Simulation summary

Compound; Space group; System; Method; Remark; ¹⁴N Fermi contact hyperfine constant [MHz]; ¹⁴N dipolar HFCC A_dip (A∥ = A_iso + 2A_dip) [MHz]
wurtzite aluminium nitride; P6_3mc; Au_{Al} defect, charge +2, spin 1, about C3v symmetry, nucleus: N with 3 Al at 1.89 to 1.92 Å and 1 Au at 2.09 Å, with the most spin, mean of 3 alike; r2SCAN on HSE06 geometries; in a test radical the isotropic part was over 25% off the all-electron value; 11.4; 7.80